Calculated properties

PET-OMat-S (machine-learned potential) predicts that Ti3HfCN3 in Amm2 (+2.25% biaxial strain in the (100) plane) has a strain energy of 16.02 meV per atom and a half-trace of the in-plane stress tensor (compression negative) of 10.84 GPa.
rVV10 gives trigonal ordered AlTe0.25Se0.25S0.5 in P3m1 (at 3 GPa) a cell volume per atom of 24 A^3/atom.